[r²SCAN] Cu6 Ga1 Sn1 (P-6m2), neutral H at an interstitial site, 24-atom cell: density of states within about 0.4 eV of the Fermi level = 0.274 states/eV per atom
[GGA-PBEsol] Gd2O2Se (I4/mmm), (101) surface, 3.6 Å film: ionization energy = 4.35 eV
[PET-MAD-S 1.6 (machine-learned potential)] YPd2Sb2 (P4/nmm), (100) surface, 6.7 Å film: surface energy = 0.79 J/m2
[DFT-LDA] Al6P2NAs3 (P31m): formation energy = -0.64 eV/atom
[HSE06@PBE] Pb1 S2 Sn1 (Amm2): computed band gap = 1.01 eV; vs measured: Pb1 S2 Sn1 (Pnma): optical gap = 1.05 eV
[PBE+D3(BJ)] Mo3 Sn1 Te8 (Pm), 2D form, 2 layers (remark: doubtful): work function = 4.55 eV
[SCAN] WSTe (R3m): computed smallest direct gap = 1.584 eV
[GGA-PBE] Al4Ga2Se3S3, sheet: energy of mixing from Ga2SeS and Al2SeS as such sheets = 0.968 meV/atom
[GGA-PBE] LiNbO3-type LiTaO3, neutral vacancy on the Li sublattice, 40-atom cell, from the pure elements (remark: doubtful: it includes the strain energy of another functional's geometry): formation energy = 5.00 eV
[GGA-PBEsol] Ag1 Cu1 Ni1 Sn1 (F-43m), substitutional Al on the Sn site, 1 in 8: density of states within about 0.4 eV of the Fermi level = 0.398 states/eV per atom
[PET-OMat-S (machine-learned potential)] Hf1 N3 Nb1 Zr1 (I4mm), (110) slab, 6.7 Å film: surface energy = 1.15 J/m2
[GGA-PBEsol] Al1 Ga1 P2 (I-42d), substitutional In on the Al site, 1 in 8: substitution energy = 0.86 eV
[PBE+D3(BJ)] Ge1 S2 (P42/nmc), 2D form, 4 layers: ionization energy = 5.63 eV
[SCAN] cubic ZnIn2S4 (Fd-3m): hole mass (harmonic mean over directions) = 0.980 m_e
[GGA-PBEsol] TiVGe2Si2 (F222), (110) surface, 6.2 Å film: mean distance to the nearest neighbour = 2.428 Å, distance between the film's outermost nuclei = 5.816 Å, shortest distance between two atoms = 2.378 Å
[GGA-PBE] zabuyelite (Li2CO3) (C2/c), (001) surface, 5.6 Å film: electron affinity = 1.02 eV